Simulation summary

SnMoO$_{4}$ [I4$_{1}$md] by DFT-r2SCAN → Mo magnetic moment 1.13 Bohr magnetons
CsAgCuCl$_{4}$ [P2$_{1}$/m] by r²SCAN+rVV10 → Ag magnetic moment 0.12 Bohr magnetons, Cu magnetic moment 0.52 Bohr magnetons
EuCd$_{2}$I$_{6}$ [R$\bar{3}$m] by r²SCAN+rVV10 → Eu magnetic moment 6.91 Bohr magnetons
In$_{2}$VO$_{5}$ [Pna2$_{1}$] by r²SCAN+U → V magnetic moment 0.75 Bohr magnetons
La$_{2}$Y$_{3}$Se$_{4}$ [Immm] by r²SCAN+rVV10 → La magnetic moment 0.12 Bohr magnetons
CsPu$_{2}$F$_{8}$ [C2/m] by r²SCAN+U → Pu magnetic moment 4.03 Bohr magnetons
Mn$_{2}$Au$_{6}$Ga [P4$_{2}$/mnm] by DFT-r2SCAN → Mn magnetic moment 4.24 Bohr magnetons
Rh$_{3}$Pd$_{2}$Pt$_{3}$ [C2/m] by DFT-r2SCAN → Pd magnetic moment 0.34 Bohr magnetons
MgCoFe4O8 [R3m] by r²SCAN+U → Co magnetic moment -2.42 Bohr magnetons
La$_{2}$ScSn$_{2}$ [P4/mbm] by DFT-r2SCAN → La magnetic moment 0.05 Bohr magnetons, Sc magnetic moment 0.20 Bohr magnetons
RbPu$_{2}$Cl$_{5}$ [I4/mcm] by r²SCAN+U → Pu magnetic moment 5.47 Bohr magnetons
NiRhIr [C2/m] by DFT-r2SCAN → Ni magnetic moment 0.61 Bohr magnetons, Rh magnetic moment 0.31 Bohr magnetons, Ir magnetic moment 0.16 Bohr magnetons
Cr$_{4}$GaC$_{2}$P [P$\bar{6}$m2] by DFT-r2SCAN → Ga magnetic moment 0.09 Bohr magnetons, P magnetic moment -0.12 Bohr magnetons
Cs$_{2}$Ce$_{2}$VSe$_{6}$ [C2/m] by r²SCAN+rVV10 → Ce magnetic moment 0.37 Bohr magnetons, V magnetic moment 2.21 Bohr magnetons
V$_{4}$WRu$_{3}$ [Pmmm] by DFT-r2SCAN → W magnetic moment -0.15 Bohr magnetons
MnPd$_{9}$Sn$_{2}$ [P4/mmm] by DFT-r2SCAN → Mn magnetic moment 4.21 Bohr magnetons